Ca$_{4}$PtPb$_{3}$ (P4/mmm, #123) by r²SCAN -> volume 27.2 Å³ per atom
ZnGa$_{2}$GeP$_{4}$ (I$\bar{4}$, #82) by r²SCAN -> volume 20.1 Å³ per atom
Ta$_{2}$W$_{2}$Re (I4/mmm, #139) by r²SCAN -> volume 16.4 Å³ per atom
Zr2Ta2SiB6 (P-6m2) by r²SCAN -> volume 11.0 Å³ per atom
Pd$_{7}$In$_{3}$ (C2/m, #12) by r²SCAN -> volume 16.3 Å³ per atom
PbY$_{2}$TiTa$_{2}$O$_{12}$ (P2$_{1}$, #4) by r²SCAN -> volume 12.3 Å³ per atom
Hf$_{5}$Ti$_{4}$ (P6$_{3}$/mcm, #193) by r²SCAN -> volume 20.0 Å³ per atom
LaPtBeO (P4/nmm) by PBEsol -> volume 16.7 Å³ per atom